DFT results

Q: What does HISS give for interstitial O in amorphous Ga2O3 (at a site where it rests at charge 0 as a peroxide ion, with O bonded to Ga at 1.93 Å, Ga at 1.95 Å, and O bonded to Ga at 1.93 Å) (remark: a learned potential made the glass; not checked against measurements, and a related check on crystals missed; one site in one model)?
A: The transition level (0/2−) below Ec is 1.63 eV and the transition level (0/2−) above Ev is 3.10 eV.

Q: What does r2SCAN with a full core hole give for an O atom (neighbours Zn at 1.90 Å (which has 4 O), In at 2.08 Å (4 O), Zn at 2.16 Å (4 O), In at 2.23 Å (5 O); 3.98 Å from the defect) at an O vacancy (charge +2; the missing O was bonded to 3 In and 1 Zn; nearest metals In at 2.4 Å, In at 2.6 Å, Zn at 2.8 Å, In at 3.2 Å and Zn at 3.3 Å) in amorphous InGaZnO4 of low density (5.24 g/cm³) (1 eV broadening, energy scale calibrated to ZnO's measured peak) (remark: not checked against measurements; a learned potential made the glass; includes a lasting rearrangement of the glass)?
A: The O K-edge XANES peak height (absolute cross section, peak 1 of 3) is 0.95 Mb, the maximum cross-section σ_max of O K-edge absorption peak 2 of 3 is 0.79 Mb and the O K-edge XAS peak height (absolute cross section, 3rd of 3 peaks) is 0.35 Mb.

Q: What does PBE0-D3(BJ)//ωB97X-D3(BJ) give for dissociative electron attachment to gas-phase WCl4(OH) yielding WCl3(OH)⁻ + Cl (remark: not checked against measurements)?
A: The thermochemical onset at 0 K is 1.21 eV.

Task: estimate the RPBE//rev-vdW-DF2 result for the formation of Si* and Me-amd* from SiN(C(CH3)(NCH3))(CH3)* on the (111) facet of Cu (Me-amd: N,N'-dimethylacetamidinate).
Answer: energy barrier for the surface reaction from the adsorbed initial state 1.04 eV